DFT results

At the AMSET without the carriers' screening of phonons (r2SCAN's bands fitted to HSE06's, with spin-orbit coupling) level, As2Te2Se (P2_1/c) (temperature: 600, bands: hse06, carriers: electrons, doping: 19) shows a peak power factor with electrons at 600 K by AMSET of 21.4 μW/(cm K²), a peak power factor with electrons at 600 K by AMSET along the best axis of 29.2 μW/(cm K²), a ratio of the best axis's peak power factor with electrons at 600 K by AMSET to the worst axis's at that doping of 1.9 and a peak figure of merit with electrons at 600 K for an assumed lattice of 0.88.